Relaxed structures from a DFT study of Na on Cd's site at the Te core of the 30° Shockley partial in CdTe (F-43m)

They can include metastable forms and reference structures, such as a clean host or a free molecule. Learned potentials proposed many of the starting structures, and made any amorphous part.

The defect in the dipole's cell (Cd287NaTe288, net moment 1 μB), relaxed in r2SCAN:
576
Lattice="24.8616 -22.7179 1.0841 23.4425 22.7179 -1.3517 0 0 18.5481" pbc="T T T"
Te 14.396 10.866 -0.663
Cd 33.173 11.844 -0.661
Cd 17.089 11.767 -0.561
Te 17.125 14.635 -0.552
Te 27.881 7.08 -0.455
Cd 22.466 7.988 -0.454
Cd 30.535 8.048 -0.527
Te 22.48 10.839 -0.489
Te 30.512 10.873 -0.547
Cd 25.151 11.793 -0.486
Te 25.177 14.636 -0.459
Cd 19.818 15.559 -0.472
Cd 27.852 15.602 -0.498
Cd 27.949 4.248 -0.36
Te 19.886 18.413 -0.388
Te 27.904 18.438 -0.409
Cd 22.582 19.374 -0.367
Te 30.867 -0.511 -0.136
Cd 17.436 0.43 -0.115
Cd 25.482 0.465 -0.145
Cd 33.476 0.514 -0.135
Cd 31.097 -3.351 0.102
Te 36.619 -4.2 0.2
Te 17.76 -8.035 0.343
Cd 36.598 -7.088 0.317
Cd 14.984 -3.309 0.334
Cd 12.411 -7.15 0.621
Cd 39.33 -3.384 0.606
Te 9.725 -8.06 0.744
Te 12.372 -4.349 0.734
Cd 7.144 -3.313 0.874
Te 39.593 -0.504 0.912
Te 47.602 -0.499 0.857
Cd 44.953 0.467 0.919
Te 7.28 -0.476 1.02
Cd 4.632 0.498 1.089
Te 4.861 3.328 1.334
Cd 39.953 4.373 1.323
Cd 7.57 4.261 1.375
Te 7.661 7.11 1.437
Te 39.932 7.174 1.407
Cd 10.387 7.979 1.53
Cd 37.23 0.755 1.566
Te 13.134 3.216 1.606
Te 37.253 3.51 1.639
Cd 34.536 8.119 1.632
Te 34.533 10.928 1.649
Cd 13.063 11.808 1.645
Te 15.755 7.042 1.713
Cd 15.827 4.171 1.831
Te 31.899 7.11 1.788
Cd 18.436 7.963 1.799
Te 18.441 10.83 1.765
Te 26.502 10.858 1.832
Cd 21.12 11.769 1.823
Cd 29.169 11.821 1.778
Te 21.156 14.622 1.846
Te 29.178 14.651 1.815
Cd 31.932 4.29 1.869
Te 23.854 7.071 1.872
Cd 26.518 8.022 1.861
Cd 23.837 15.577 1.861
Te 23.9 18.421 1.946
Cd 26.584 19.399 1.916
Te 21.305 3.285 1.982
Te 29.308 3.289 1.965
Cd 23.959 4.233 1.989
Cd 13.603 0.403 2.143
Te 18.793 -0.529 2.216
Te 26.857 -0.495 2.176
Te 34.863 -0.5 2.195
Cd 21.445 0.454 2.15
Cd 29.505 0.464 2.166
Cd 24.404 -18.447 2.441
Te 24.373 -4.259 2.37
Te 32.493 -4.266 2.435
Cd 19.004 -3.342 2.447
Cd 27.042 -3.327 2.364
Te 21.718 -19.422 2.514
Te 24.477 -15.612 2.525
Cd 27.165 -14.66 2.494
Te 27.18 -11.817 2.517
Cd 29.868 -10.887 2.53
Te 21.783 -8.034 2.533
Te 29.851 -8.037 2.487
Cd 24.454 -7.092 2.475
Cd 32.539 -7.13 2.543
Cd 35.181 -3.37 2.483
Cd 19.177 -14.618 2.62
Te 35.245 -11.865 2.614
Cd 21.825 -10.86 2.562
Te 16.35 -4.287 2.619
Te 19.147 -11.801 2.662
Te 37.941 -8.034 2.655
Cd 16.414 -7.101 2.671
Cd 40.644 -7.154 2.848
Cd 13.775 -10.875 2.854
Te 13.757 -8.066 2.926
Te 40.699 -4.284 2.925
Cd 43.415 -3.368 3.016
Cd 8.409 -7.099 3.077
Cd 11.105 -3.285 3.072
Te 8.434 -4.279 3.179
Te 43.597 -0.518 3.225
Cd 40.985 0.511 3.237
Te 11.171 -0.484 3.349
Cd 8.571 0.551 3.343
Te 3.287 -0.477 3.399
Cd 0.635 0.476 3.453
Te 41.185 3.314 3.626
Te 8.952 3.354 3.677
Cd 38.594 8.105 3.742
Cd 11.728 4.204 3.854
Te 11.701 7.064 3.887
Te 35.906 7.207 3.939
Cd 35.858 4.412 3.972
Cd 14.408 7.958 4.029
Te 14.405 10.837 3.968
Cd 33.181 11.86 3.978
Te 19.812 7.072 4.145
Cd 30.539 8.055 4.109
Te 22.475 10.846 4.148
Te 30.521 10.88 4.09
Cd 17.092 11.758 4.08
Te 17.123 14.625 4.085
Cd 27.846 15.604 4.139
Te 17.227 3.286 4.199
Te 33.287 3.32 4.194
Te 27.886 7.083 4.18
Cd 22.488 8 4.187
Cd 25.149 11.797 4.151
Te 25.17 14.637 4.178
Cd 19.815 15.552 4.165
Te 19.88 18.406 4.249
Te 27.891 18.438 4.226
Te 25.321 3.29 4.316
Cd 19.894 4.229 4.263
Cd 27.968 4.252 4.284
Cd 22.575 19.369 4.27
Te 22.843 -0.489 4.474
Te 30.867 -0.508 4.498
Cd 25.496 0.46 4.482
Cd 33.477 0.515 4.501
Te 14.91 -0.491 4.57
Cd 17.543 0.484 4.573
Cd 28.4 -18.441 4.741
Te 28.416 -4.263 4.693
Cd 23.019 -3.314 4.687
Cd 31.094 -3.347 4.735
Te 25.707 -19.407 4.758
Cd 20.427 -18.436 4.838
Te 28.493 -15.599 4.812
Cd 23.155 -14.651 4.846
Cd 31.195 -14.669 4.841
Cd 25.835 -10.873 4.832
Te 25.806 -8.035 4.796
Cd 28.484 -7.106 4.796
Te 20.365 -4.275 4.762
Te 36.618 -4.199 4.838
Te 20.473 -15.609 4.93
Te 23.155 -11.819 4.877
Te 31.212 -11.815 4.855
Cd 33.915 -10.918 4.931
Te 33.913 -8.044 4.87
Cd 20.436 -7.098 4.859
Cd 15.024 -3.285 4.947
Cd 17.807 -10.863 4.992
Te 17.77 -8.047 4.981
Cd 36.594 -7.086 4.957
Te 15.13 -11.803 5.158
Cd 39.331 -3.385 5.245
Cd 12.419 -7.099 5.256
Te 9.74 -8.043 5.384
Te 12.399 -4.293 5.362
Cd 7.128 -3.295 5.503
Te 47.59 -0.503 5.494
Te 7.237 -0.462 5.639
Te 39.599 -0.505 5.553
Cd 44.944 0.466 5.555
Cd 4.603 0.506 5.738
Cd 12.473 0.327 5.854
Te 4.88 3.336 5.963
Cd 7.608 4.26 6.005
Cd 39.956 4.37 5.963
Te 39.936 7.17 6.046
Te 7.659 7.112 6.082
Cd 37.235 0.754 6.207
Te 13.025 3.182 6.176
Cd 10.384 7.969 6.23
Te 37.255 3.509 6.278
Cd 34.539 8.124 6.267
Te 34.538 10.933 6.285
Cd 13.065 11.796 6.273
Te 15.731 6.979 6.367
Te 31.902 7.113 6.424
Te 18.429 10.811 6.407
Cd 29.17 11.823 6.413
Te 29.176 14.652 6.449
Cd 15.741 4.084 6.469
Cd 31.943 4.294 6.509
Te 23.862 7.079 6.512
Cd 18.406 7.942 6.459
Cd 26.527 8.025 6.499
Te 26.503 10.861 6.467
Cd 21.109 11.756 6.466
Te 21.148 14.612 6.484
Cd 23.829 15.571 6.5
Te 21.286 3.298 6.591
Te 29.321 3.289 6.607
Cd 23.943 4.242 6.616
Te 23.89 18.416 6.584
Cd 26.574 19.393 6.553
Te 26.861 -0.494 6.814
Te 34.863 -0.496 6.832
Cd 21.529 0.471 6.801
Cd 29.509 0.462 6.803
Te 18.895 -0.489 6.871
Te 24.379 -4.26 7.012
Cd 27.047 -3.326 7.004
Te 21.706 -19.423 7.15
Cd 24.387 -18.443 7.075
Cd 27.157 -14.652 7.128
Te 29.846 -8.029 7.122
Cd 24.457 -7.093 7.115
Te 32.489 -4.259 7.069
Cd 35.178 -3.364 7.118
Cd 18.996 -3.313 7.067
Te 24.471 -15.608 7.16
Te 27.173 -11.81 7.153
Cd 21.829 -10.864 7.203
Cd 29.86 -10.878 7.165
Te 21.787 -8.038 7.177
Cd 32.534 -7.121 7.172
Cd 19.181 -14.621 7.261
Te 35.245 -11.872 7.262
Te 19.151 -11.804 7.304
Te 37.942 -8.044 7.287
Cd 16.427 -7.084 7.3
Te 16.36 -4.28 7.254
Cd 13.777 -10.86 7.485
Cd 40.643 -7.158 7.485
Te 13.765 -8.052 7.551
Te 40.7 -4.287 7.562
Cd 8.404 -7.088 7.71
Cd 43.417 -3.369 7.656
Cd 11.082 -3.226 7.676
Te 8.425 -4.273 7.804
Te 43.606 -0.519 7.871
Cd 40.993 0.51 7.878
Te 3.26 -0.482 8.04
Cd 8.636 0.437 7.95
Cd 0.613 0.478 8.092
Te 11.221 -0.497 8.169
Te 8.927 3.287 8.313
Te 41.188 3.314 8.267
Cd 38.594 8.109 8.376
Cd 11.709 4.042 8.528
Te 11.708 6.96 8.538
Cd 35.86 4.414 8.611
Te 35.906 7.209 8.576
Te 14.398 10.827 8.597
Cd 33.181 11.863 8.612
Cd 14.384 7.946 8.673
Cd 30.544 8.057 8.746
Te 30.522 10.882 8.725
Cd 17.085 11.755 8.721
Te 17.122 14.623 8.721
Te 17.204 3.232 8.787
Te 33.289 3.321 8.836
Te 19.808 7.057 8.784
Te 27.891 7.087 8.818
Cd 22.481 7.994 8.825
Te 22.475 10.843 8.786
Cd 25.148 11.795 8.786
Te 25.17 14.636 8.813
Cd 19.815 15.552 8.804
Cd 27.845 15.605 8.773
Te 25.323 3.295 8.937
Cd 19.854 4.205 8.882
Cd 27.968 4.257 8.915
Te 19.884 18.407 8.888
Te 27.891 18.439 8.861
Cd 22.58 19.372 8.913
Te 14.873 -0.557 8.96
Te 22.873 -0.484 9.137
Te 30.865 -0.508 9.14
Cd 25.52 0.466 9.131
Cd 33.475 0.516 9.141
Cd 17.457 0.386 9.193
Cd 28.386 -18.435 9.35
Te 28.417 -4.263 9.335
Cd 23.018 -3.312 9.325
Te 25.696 -19.406 9.385
Te 28.482 -15.594 9.444
Te 25.807 -8.034 9.439
Cd 28.486 -7.107 9.44
Te 20.363 -4.264 9.389
Cd 31.095 -3.348 9.377
Cd 20.43 -18.435 9.481
Cd 23.159 -14.652 9.489
Cd 31.178 -14.653 9.472
Te 23.158 -11.819 9.52
Te 31.207 -11.802 9.487
Cd 25.838 -10.873 9.477
Te 33.91 -8.024 9.502
Cd 20.435 -7.085 9.496
Te 36.618 -4.194 9.471
Te 20.476 -15.608 9.572
Cd 17.807 -10.857 9.629
Cd 33.905 -10.89 9.558
Te 17.77 -8.042 9.617
Cd 36.595 -7.08 9.584
Cd 15.053 -3.243 9.618
Te 15.13 -11.799 9.789
Cd 12.422 -7.092 9.882
Cd 39.331 -3.383 9.88
Te 9.742 -8.042 10.013
Te 12.412 -4.298 9.957
Cd 7.126 -3.289 10.132
Te 39.595 -0.503 10.188
Te 47.609 -0.5 10.154
Cd 44.96 0.465 10.202
Te 7.212 -0.458 10.272
Cd 4.581 0.501 10.369
Te 4.835 3.334 10.583
Cd 7.543 4.273 10.577
Cd 39.957 4.373 10.601
Te 7.65 7.121 10.701
Te 39.934 7.175 10.683
Cd 37.232 0.755 10.843
Cd 10.372 8 10.811
Te 13.127 3.206 10.883
Te 37.256 3.51 10.916
Cd 34.538 8.123 10.904
Te 34.535 10.932 10.921
Cd 13.062 11.817 10.893
Te 15.755 7.042 11
Te 18.442 10.836 11.045
Cd 29.174 11.827 11.048
Cd 15.822 4.16 11.089
Cd 31.935 4.293 11.147
Te 23.864 7.082 11.148
Te 31.901 7.113 11.063
Cd 18.432 7.969 11.103
Cd 26.527 8.029 11.134
Te 26.507 10.865 11.102
Cd 21.121 11.773 11.104
Te 21.159 14.626 11.122
Te 29.181 14.656 11.083
Cd 23.841 15.581 11.137
Te 21.297 3.303 11.198
Te 29.312 3.292 11.245
Cd 23.949 4.244 11.238
Te 23.908 18.425 11.224
Cd 26.593 19.403 11.193
Cd 13.649 0.356 11.263
Cd 21.505 0.48 11.436
Cd 29.51 0.466 11.447
Te 18.88 -0.506 11.495
Te 26.862 -0.49 11.469
Te 34.863 -0.499 11.47
Cd 27.044 -3.323 11.644
Cd 24.402 -18.446 11.718
Te 24.376 -4.255 11.655
Te 32.491 -4.263 11.71
Cd 19.018 -3.317 11.713
Te 21.717 -19.422 11.79
Te 24.477 -15.611 11.802
Cd 27.166 -14.659 11.775
Te 27.18 -11.816 11.795
Cd 21.826 -10.858 11.841
Cd 29.869 -10.886 11.813
Te 21.783 -8.032 11.814
Te 29.851 -8.035 11.764
Cd 24.454 -7.088 11.755
Cd 32.539 -7.127 11.819
Cd 35.181 -3.368 11.756
Cd 19.179 -14.616 11.898
Te 19.148 -11.799 11.943
Te 35.24 -11.847 11.879
Te 37.942 -8.027 11.917
Cd 16.426 -7.101 11.945
Te 16.378 -4.293 11.896
Cd 13.777 -10.871 12.119
Cd 40.645 -7.152 12.12
Te 13.764 -8.063 12.177
Te 40.701 -4.282 12.197
Cd 8.409 -7.09 12.337
Cd 43.417 -3.367 12.292
Cd 11.114 -3.303 12.29
Te 8.434 -4.27 12.43
Te 11.161 -0.493 12.459
Te 43.6 -0.517 12.505
Cd 40.988 0.513 12.513
Cd 8.559 0.547 12.561
Te 3.316 -0.475 12.718
Cd 0.658 0.475 12.749
Te 41.189 3.316 12.903
Te 8.876 3.354 12.895
Cd 38.593 8.111 13.015
Cd 11.629 4.215 13.077
Te 11.71 7.08 13.137
Cd 35.857 4.415 13.247
Te 35.906 7.209 13.213
Te 14.4 10.884 13.222
Cd 33.18 11.861 13.249
Cd 14.42 8.01 13.322
Te 17.233 3.324 13.405
Te 19.824 7.079 13.427
Cd 30.539 8.056 13.384
Te 22.488 10.858 13.422
Te 30.52 10.882 13.362
Cd 17.094 11.774 13.36
Cd 25.16 11.807 13.423
Te 17.129 14.641 13.358
Cd 19.822 15.561 13.441
Cd 27.861 15.616 13.41
Te 33.287 3.32 13.472
Cd 19.865 4.22 13.481
Te 27.885 7.085 13.456
Cd 22.488 8.01 13.462
Te 25.185 14.648 13.451
Te 19.888 18.415 13.525
Te 27.922 18.452 13.499
Cd 22.585 19.372 13.548
Te 25.302 3.297 13.578
Cd 27.951 4.253 13.555
Te 14.894 -0.479 13.784
Te 22.839 -0.476 13.785
Te 30.868 -0.508 13.78
Cd 25.491 0.468 13.772
Cd 33.478 0.515 13.779
Cd 17.511 0.56 13.755
Te 25.714 -19.407 14.031
Cd 28.409 -18.445 14.009
Te 20.362 -4.266 14.042
Te 28.417 -4.263 13.972
Cd 23.014 -3.302 13.967
Cd 31.095 -3.347 14.014
Cd 20.432 -18.435 14.116
Te 28.498 -15.602 14.09
Cd 23.157 -14.652 14.125
Cd 31.203 -14.678 14.122
Te 31.219 -11.822 14.132
Cd 25.837 -10.874 14.112
Te 25.807 -8.035 14.075
Te 33.916 -8.045 14.144
Cd 20.434 -7.088 14.136
Cd 28.486 -7.107 14.076
Te 36.618 -4.2 14.11
Te 20.475 -15.608 14.208
Te 23.157 -11.818 14.155
Cd 33.922 -10.919 14.21
Cd 36.597 -7.088 14.226
Cd 15.033 -3.252 14.191
Cd 17.805 -10.856 14.27
Te 17.767 -8.039 14.266
Te 15.127 -11.797 14.429
Cd 12.426 -7.117 14.506
Cd 39.33 -3.384 14.516
Te 9.74 -8.041 14.648
Te 12.415 -4.311 14.585
Cd 7.162 -3.284 14.766
Te 39.594 -0.504 14.824
Te 47.599 -0.5 14.78
Cd 44.952 0.468 14.833
Cd 12.37 0.382 14.896
Te 7.378 -0.453 14.967
Cd 4.708 0.487 15.035
Te 4.886 3.325 15.236
Cd 39.956 4.374 15.237
Cd 7.609 4.243 15.264
Te 39.933 7.175 15.32
Te 12.809 3.133 15.362
Te 7.675 7.096 15.359
Cd 37.232 0.757 15.48
Cd 10.406 7.953 15.494
Cd 34.536 8.123 15.54
Cd 13.069 11.805 15.545
Te 37.255 3.511 15.552
Te 15.74 7.066 15.613
Te 34.534 10.932 15.557
Te 31.899 7.112 15.699
Cd 18.383 7.983 15.718
Te 18.455 10.851 15.68
Te 26.505 10.861 15.741
Cd 21.131 11.782 15.739
Cd 29.171 11.824 15.686
Te 29.182 14.655 15.723
Na 15.626 4.035 15.822
Cd 31.931 4.292 15.781
Te 23.858 7.074 15.785
Cd 26.52 8.023 15.773
Te 21.165 14.634 15.759
Cd 23.847 15.583 15.774
Cd 26.598 19.397 15.826
Te 21.254 3.307 15.852
Te 29.308 3.289 15.878
Cd 23.913 4.232 15.882
Te 23.912 18.426 15.859
Te 18.802 -0.492 16.109
Te 26.854 -0.492 16.1
Te 34.866 -0.5 16.108
Cd 21.448 0.484 16.081
Cd 29.503 0.463 16.082
Te 24.376 -4.258 16.29
Te 32.493 -4.264 16.345
Cd 18.981 -3.309 16.341
Cd 27.044 -3.324 16.281
Te 21.717 -19.421 16.426
Cd 24.403 -18.447 16.354
Te 24.476 -15.611 16.437
Cd 27.164 -14.659 16.407
Te 27.18 -11.816 16.429
Cd 29.869 -10.887 16.442
Te 29.852 -8.037 16.397
Cd 24.455 -7.091 16.39
Cd 32.54 -7.126 16.449
Cd 35.182 -3.37 16.393
Cd 19.179 -14.618 16.535
Te 35.253 -11.88 16.537
Cd 21.827 -10.861 16.478
Te 21.784 -8.034 16.452
Te 16.331 -4.261 16.528
Te 19.148 -11.801 16.58
Te 37.943 -8.034 16.561
Cd 16.413 -7.071 16.579
Cd 13.775 -10.862 16.757
Te 13.755 -8.052 16.821
Cd 40.644 -7.151 16.758
Te 40.7 -4.281 16.835
Cd 11.133 -3.366 16.938
Cd 43.416 -3.366 16.928
Cd 8.413 -7.097 16.98
Te 8.44 -4.274 17.079
Te 43.599 -0.516 17.14
Cd 40.986 0.512 17.148
Te 11.408 -0.598 17.318
Te 3.304 -0.479 17.312
Cd 8.738 0.479 17.329
Cd 0.649 0.479 17.364
Te 41.188 3.315 17.539
Te 8.909 3.3 17.616
Cd 38.591 8.113 17.651
Cd 11.691 4.042 17.753
Te 11.735 6.958 17.81
Te 35.904 7.21 17.849
Cd 35.855 4.415 17.882
Cd 14.415 7.99 17.891
Te 19.803 7.042 18.039
Te 33.285 3.319 18.106
Te 17.278 3.202 18.192
Te 25.299 3.293 18.211
Cd 19.894 4.182 18.205
Te 14.692 -0.572 18.326
Te 22.827 -0.485 18.401
Cd 28.414 -18.447 18.638
Te 28.419 -4.266 18.607
Cd 23.005 -3.312 18.597
Te 25.717 -19.406 18.665
Te 28.494 -15.604 18.722
Cd 31.193 -14.67 18.747
Cd 25.839 -10.876 18.747
Te 25.809 -8.037 18.709
Cd 28.488 -7.11 18.71
Te 20.347 -4.261 18.662
Cd 20.432 -18.437 18.753
Te 20.475 -15.609 18.844
Cd 23.159 -14.654 18.761
Te 23.159 -11.821 18.791
Te 31.216 -11.817 18.764
Cd 33.916 -10.903 18.834
Te 33.914 -8.035 18.779
Cd 20.428 -7.085 18.768
Cd 17.801 -10.853 18.902
Te 15.124 -11.794 19.065
